Simulation summary

crystal  space group  functional  ΔEf [eV/atom]
In₁₆Ga₁₅Si₂P₃₁  No. 6  r²SCANh  -0.4